Computed values

SrCaTe2 (R-3m) was studied in r2SCAN+rVV10, where its isochoric specific heat at 298 K equals 0.254 J/(g K).
Within r2SCAN+U, rhombohedral In2CoGeO6 (R3) is found to have an isochoric specific heat at 298 K of 0.419 J/(g K).
Within r2SCAN meta-GGA, cubic InAl3As4 (indium aluminum arsenide) (P-43m) is found to have an isochoric specific heat at 298 K of 0.362 J/(g K).
Within r2SCAN meta-GGA, monoclinic PdPtF6 (palladium platinum fluoride) (P21/c) is found to have an isochoric specific heat at 298 K of 0.396 J/(g K).
Zn3BeSe4 (I-42m) was studied in r2SCAN meta-GGA, where its isochoric specific heat at 298 K equals 0.350 J/(g K).
CoGa2TiO6 (R3) was studied in r2SCAN+U, where its isochoric specific heat at 298 K equals 0.550 J/(g K).
orthorhombic YBiO3 (yttrium bismuth oxide) (Pnma) was studied in r2SCAN meta-GGA, where its isochoric specific heat at 298 K equals 0.305 J/(g K).
Within r2SCAN+rVV10, monoclinic Ba6PdS5 (barium palladium sulfide) (C2/m) is found to have an isochoric specific heat at 298 K of 0.265 J/(g K).